DFT (PBEsol) run on MoP2V [P-3m1, #164], (10-10) slab, 8.1 Å film finished: work function = 4.77 eV
DFT (PBEsol) run on rammelsbergite (As2Ni), (100) slab, 7.1 Å film finished: work function = 4.87 eV
DFT (PBEsol) run on GaRh2SiY [P4/nmm, #129], (100) slab, 8.1 Å film finished: work function = 4.14 eV
vdW-DF2 run on Ba2SrZn [P4mm, #99], (110) slab, 8.5 Å film finished: work function = 2.81 eV
BLYP run on HfPdCu [I4mm], (110) surface, 7.1 Å film finished: work function = 3.53 eV
DFT (r2SCAN) run on Se2W, Sc substituting for W in a sheet, 8.33% Sc finished: work function = 5.28 eV
DFT (PBEsol) run on Ti2Cu3Al [Cmmm], (010) surface, 6.3 Å film finished: work function = 4.03 eV
DFT (PBEsol) run on Ir6Al2B [Fm-3m], (111) surface, 13.6 Å film finished: work function = 5.45 eV
DFT (PBEsol) run on Ir5Nb4Zn [P4/mmm, #123], (110) slab, 8.1 Å film finished: work function = 4.65 eV
SCAN+rVV10 run on CuPt2 [I4/mmm, #139], (001) slab, 16.7 Å film finished: work function = 5.94 eV
DFT (r2SCAN) run on Co5Ga6Ni, (010)-oriented film, about 12 Å thick ({110} on the underlying cubic axes), with Rh for the outermost Co finished: work function = 4.74 eV
DFT (r2SCAN) run on MnV4W3 [P4/mmm, #123], (110) slab, 4.2 Å film finished: work function = 4.72 eV
DFT (PBEsol) run on CaNi3Sr [P3m1, #156], (11-20) slab, 4.0 Å film finished: work function = 3.25 eV
optB88-vdW run on AuCuIn [I4mm, #107], (100) slab, 8.5 Å film finished: work function = 4.30 eV
r2SCAN+D3(BJ) run on Mg3Y3CuGe2 [P-62m], (10-10) surface, 12.4 Å film finished: work function = 3.00 eV
DFT (r2SCAN) run on CuNi [C2/m, #12], (001) slab, 17.0 Å film (remark: doubtful) finished: work function = 4.53 eV
TM run on AsNbOY [P4/nmm, #129], (100) slab, 3.9 Å film finished: work function = 4.26 eV
DFT (r2SCAN) run on Hf3CoGe2 [Pnma], (001) surface, 15.4 Å film finished: work function = 4.24 eV
DFT-LDA run on NiSbSn [R-3m, #166], (0001) slab, 21.1 Å film finished: work function = 4.74 eV
hybrid DFT (HSE06) run on Ti5GaSb2 [I4/mcm], (101) surface, 4.6 Å film finished: work function = 4.00 eV
DFT (PBEsol) run on Pd6InBi2, (10-10) film, about 13 Å thick (on the ordered crystal's own axes) finished: work function = 4.43 eV
HISS run on Mn4P2U [P42/mnm, #136], (100) slab, 10.4 Å film (remark: doubtful) finished: work function = 4.62 eV
HSE12s run on CNb2Se2 [R-3m, #166], 2D form, 3 layers (remark: doubtful: the differences between the cells may be largely numerical noise or rounding) finished: work function = 5.20 eV
hybrid DFT (HSE06) run on tetragonal IrV, (101) slab, 13.1 Å film finished: work function = 4.58 eV